DFT results

When SnSiO4 (P2) is calculated with DFT-PBEsol, the average of the 4 shortest interatomic distances from the Sn site is 1.938 Å.